At the DFT-PBE level, AgAl3 (P-6m2) shows an average DOS within approximately ±0.2 eV of the Fermi level of 0.371 states/eV per atom.